With DFT-r2SCAN, we obtain for La5Sc4In4 in I4/m a shortest Sc–In distance of 3.02 Å and a shortest La–In distance of 3.41 Å. Calculations on NiMnPdS4 in Imma with DFT-r2SCAN yield a shortest Ni–S distance of 2.28 Å, a shortest Pd–S distance of 2.32 Å and a shortest Mn–S distance of 2.33 Å. Calculations on Ta2Au in P42/mnm with DFT-r2SCAN yield a shortest Ta–Ta bond length of 2.60 Å and a shortest Au–Au bond length of 2.76 Å. Calculations on EuMnRhGe2 in I-4m2 with DFT-r2SCAN yield a shortest Mn–Ge distance of 2.50 Å, a shortest Rh–Ge distance of 2.50 Å and a shortest Eu–Ge distance of 3.19 Å. With DFT-r2SCAN, we obtain for Hf6NbZn5 in Immm a shortest Hf–Zn distance of 2.82 Å and a shortest Hf–Nb distance of 2.87 Å. With DFT-r2SCAN, we obtain for Ni2FeGe in P21/m a shortest Ni–Ge distance of 2.47 Å and a shortest Fe–Fe bond length of 2.48 Å. With r²SCAN+U, we obtain for Na5CeO4 in C2/m a shortest Ce–O distance of 2.18 Å and a shortest Na–O distance of 2.31 Å. With DFT-r2SCAN, we obtain for BaVSeS2 in Amm2 a shortest V–S distance of 2.33 Å, a shortest V–Se distance of 2.55 Å and a shortest Ba–S distance of 3.36 Å. With DFT-r2SCAN, we obtain for SrAgAuIn in R3m a shortest Au–In distance of 2.81 Å, a shortest Ag–In distance of 2.85 Å and a shortest Sr–Ag distance of 3.20 Å. With r²SCAN+U, we obtain for Cd2Co3O8 in P-1 a shortest Co–O distance of 1.78 Å and a shortest Cd–O distance of 2.20 Å. Calculations on Zr3Mn2 in C2/c with DFT-r2SCAN yield a shortest Mn–Mn bond length of 2.58 Å and a shortest Zr–Mn distance of 2.79 Å. With r²SCAN+rVV10, we obtain for Ba3MnPuS6 in R-3c a shortest Mn–S distance of 2.56 Å, a shortest Pu–S distance of 2.73 Å and a shortest Ba–S distance of 3.16 Å. Calculations on Mg3Ir4Ge4 in Immm with DFT-r2SCAN yield a shortest Ir–Ge distance of 2.44 Å and a shortest Mg–Ir distance of 2.68 Å. Calculations on Ti6GeSi2 in P-62m with DFT-r2SCAN yield a shortest Ti–Ge distance of 2.51 Å and a shortest Ti–Si distance of 2.57 Å. Calculations on CsTl2(CO3)2 in P-1 with DFT-r2SCAN yield a shortest C–O distance of 1.27 Å, a shortest Tl–O distance of 2.37 Å and a shortest Cs–O distance of 3.08 Å. With DFT-r2SCAN, we obtain for platinum in I4/mmm a shortest Pt–Pt bond length of 2.71 Å. With r²SCAN+rVV10, we obtain for Tl2TcOF5 in Fmm2 a shortest Tc–O distance of 1.74 Å, a shortest Tc–F distance of 1.90 Å and a shortest Tl–F distance of 2.94 Å. Calculations on SrNi(PO4)2 in C2/m with r²SCAN+U yield a shortest P–O distance of 1.51 Å, a shortest Ni–O distance of 1.83 Å and a shortest Sr–O distance of 2.59 Å. With DFT-r2SCAN, we obtain for La2AlSi2 in P4/mbm a shortest Si–Si bond length of 2.40 Å, a shortest Al–Si distance of 2.85 Å and a shortest La–Si distance of 3.09 Å. With DFT-r2SCAN, we obtain for NaPaOSe2 in Cmcm a shortest Pa–O distance of 2.13 Å and a shortest Na–Se distance of 2.85 Å. With DFT-r2SCAN, we obtain for Sc6RuSn2 in P-62m a shortest Sc–Ru distance of 2.70 Å and a shortest Sc–Sn distance of 2.99 Å. With DFT-r2SCAN, we obtain for Sc4PtAg2In in R-3m a shortest Sc–Pt distance of 2.72 Å, a shortest Sc–Ag distance of 2.85 Å and a shortest Sc–In distance of 3.04 Å. With DFT-r2SCAN, we obtain for La8CoPt2 in C2/m a shortest La–Co distance of 2.65 Å and a shortest La–Pt distance of 2.98 Å. With DFT-r2SCAN, we obtain for ZrNbZn17 in R3m a shortest Zn–Zn bond length of 2.44 Å, a shortest Nb–Zn distance of 2.88 Å and a shortest Zr–Zn distance of 3.01 Å.